Simulation summary

hexagonal lanthana [#164], substitutional germanium on the lanthanum site (Ge_La), charge -2, spin 1/2, about C1 symmetry, nucleus: La with 7 O at 2.33 to 3.15 Å, 3.71 Å from the atom with the most spin / DD-PBE0 on HSE06 geometries (remark: this charge is never the stable one) / net spin within the atom's Voronoi cell 0.037 electrons
cubic yttria [#206], substitutional zinc on the yttrium site (Zn_Y), charge -2, spin 1/2, on the Y site with 6 O at a mean 2.28 Å, about C1 symmetry, nucleus: Y with 6 O at 2.29 to 2.32 Å, 3.12 Å from the atom with the most spin / r2SCAN on HSE06 geometries (remark: this charge is never the stable one) / net spin within the atom's Voronoi cell 0.088 electrons
4H-SiC [P63mc], O on C's site next to Ti on Si's site, 4H polytype, charge +1, spin 1/2, on the hexagonal site of C and the quasi-cubic site of Si, about Cs symmetry, nucleus: Ti with 3 C at 2.00 to 2.14 Å and 1 O at 2.13 Å, part of the defect and with the most spin / r2SCAN on HSE06 geometries / net spin within the atom's Voronoi cell 0.805 electrons
monoclinic ZrO2 [P21/c], La on Zr's site next to interstitial H, charge -1, spin 1/2, about C1 symmetry, nucleus: Zr with 7 O at 2.04 to 2.26 Å, 3.34 Å from the atom with the most spin / hybrid DFT (HSE06) (remark: this charge is never the stable one) / net spin within the atom's Voronoi cell 0.051 electrons / s-orbital spin population in the atom's PAW sphere 0.004 electrons / integrated d spin density inside the atomic PAW sphere 0.033 electrons
wurtzite gallium nitride [#186], silicon-calcium pair (Si_Ga–Ca_Ga), charge +1, spin 1/2, about C1 symmetry, nucleus: Si with 4 N at 1.73 to 1.80 Å, part of the defect, 5.36 Å from the atom with the most spin / DD-PBE0 on HSE06 geometries / net spin within the atom's Voronoi cell 0.000 electrons
zinc-blende indium phosphide [#216], substitutional gold on the indium site (Au_In), charge +1, spin 3/2, about Td symmetry, nucleus: In with 4 P at 2.56 Å, 7.24 Å from the atom with the most spin, mean of 12 alike / DD-PBE0 on HSE06 geometries (remark: the ground state is unsure) / net spin within the atom's Voronoi cell 0.002 electrons
HfSiO4 [I41/amd], vanadium (V, which isn't a vacancy) on Hf's site, charge -2, spin 3/2, about C2v symmetry, nucleus: Si with 4 O at 1.61 to 1.63 Å, 2.73 Å from the atom with the most spin / hybrid DFT (HSE06) / net spin within the atom's Voronoi cell 0.001 electrons / Np↑ − Np↓ in the atom's PAW sphere -0.001 electrons
bixbyite indium(III) oxide, oxygen-titanium pair (O_i–Ti_In), charge +2, spin 1/2, on the In site with 6 O at a mean 2.19 Å, about C1 symmetry, nucleus: O with 1 O at 1.31 Å, 1 Ti at 2.13 Å and 1 In at 2.27 Å, part of the defect and with the most spin / r2SCAN on HSE06 geometries / net spin within the atom's Voronoi cell 0.495 electrons
zinc-blende SiGe, tungsten at an interstitial site (W_i), an ordered alloy, charge +1, spin 1/2, about C3v symmetry, nucleus: Si with 4 Ge at 2.40 to 2.41 Å, 6.04 Å from the atom with the most spin, mean of 3 alike / DD-PBE0 on HSE06 geometries (remark: sensitive to the k-mesh) / net spin within the atom's Voronoi cell 0.008 electrons
zinc-blende gallium arsenide, substitutional osmium on the gallium site (Os_Ga), charge 0, spin 1/2, about C3v symmetry, nucleus: Ga with 4 As at 2.45 Å, 8.09 Å from the atom with the most spin, mean of 3 alike / hybrid DFT (HSE06) (remark: sensitive to the k-mesh) / net spin within the atom's Voronoi cell 0.005 electrons / s-orbital spin population in the atom's PAW sphere 0.002 electrons / Np↑ − Np↓ in the atom's PAW sphere 0.002 electrons / integrated d spin density inside the atomic PAW sphere 0.001 electrons
baddeleyite-type hafnia, scandium-aluminum pair (Sc_Hf–Al_Hf), charge -1, spin 1/2, about C1 symmetry, nucleus: Hf with 7 O at 2.03 to 2.29 Å, 2.12 Å from the atom with the most spin / DD-PBE0 on HSE06 geometries (remark: this charge is never the stable one) / net spin within the atom's Voronoi cell -0.017 electrons
MgO [Fm-3m], Rh on Mg's site, charge +2, spin 1/2, about D4h symmetry, nucleus: Rh with 6 O at 1.99 to 2.04 Å, part of the defect and with the most spin / DD-PBE0 on HSE06 geometries / net spin within the atom's Voronoi cell 0.763 electrons